Compound  Symmetry  Case  Functional  Remark  Energy relative to the Fmm2 structure [meV/atom]
BN  P63/mmc  started as NiAs type  PBE  doubtful: it includes the strain energy of another functional's geometry  1824